First-principles data

Q: What does PBE0-D3(BJ)//ωB97X-D3(BJ) give for the gas-phase formation of Mo(NH2NH)I3 and HI from MoI4 and N2H4 by protonolysis (remark: the same calculation in ωB97M-V missed its lab check on activation energies; the saddle lies below the separated products)?
A: The H(TS) − H(separated reactants) at 298 K on the triplet (S = 1) surface is -21.3 kJ/mol.